DFT results

Crystal & Space group & System & Theory & Result \\
\hline
Sn$_3$S$_2$Se$_4$ & C2/m & C2/m ordering, 33% unlike pairs & PBE+D3(BJ) & density 5.515 g/cm³; mean distance to the nearest neighbour 2.658 Å; lattice constant a 19.63 Å; lattice constant b 3.788 Å; lattice constant c 5.960 Å; β of the conventional cell 90.39 ° \\
TiMoSe$_4$ & P$\bar{3}$m1 & - & vdW-DF-C09 & density of states within about 0.2 eV of the Fermi level 0.367 states/eV per atom \\